When the elementary step RhCl(PF3)2* + Al* ⟶ Rh(PF3)2* + AlCl* on Al-precovered Rh(211) at 5.6 Al per nm² (supercell area of 1.78 nm²) is calculated with rev-vdW-DF2 (remark: this method missed its lab check on clean surfaces' barriers; the clean surface was searched harder than the layer; the clean surface's cell may differ in width; the clean surface's value is doubtful), the TS energy shift, covered minus clean surface, gas-referenced is 0.34 eV. We ran RPBE//rev-vdW-DF2 on the reaction Al(N(CH3)2)3* → Al(N(CH3)2)2* + N(CH3)2* on Al-terminated RuAl(100) precovered with 11.2 F per nm² (1.61 nm² cell) (remark: the barrier may be too high, as the path starts above the reactants' lowest state; the layer rearranges into a higher form than its reference, and a lower one may exist; the search may have missed a lower arrangement of the layer; it binds differently on the clean surface) and found that its TS energy shift, covered minus clean surface, gas-referenced is 0.26 eV.